Computed values

gas-phase ion-pair formation e⁻ + CoCp(PMe3) → Co(PMe3)⁺ + Cp⁻ + e⁻
functional: PBE0-D3(BJ)//ωB97X-D3(BJ)
remark: not checked against measurements
thermochemical threshold energy at 0 K: 7.32 eV

monoclinic ZrO2 (space group P21/c, no. 14), yttrium incorporated on the zirconium sublattice, charge +1, spin 1, about C1 symmetry, nucleus: Zr with 7 O at 2.09 to 2.17 Å, 2.17 Å from the atom with the most spin
functional: PBEsol on HSE06 geometries
remark: a lower, rearranged state exists; the isotropic part lacks core polarization
axial ⁹¹Zr hyperfine coupling b (A∥ = a + 2b): 0.19 MHz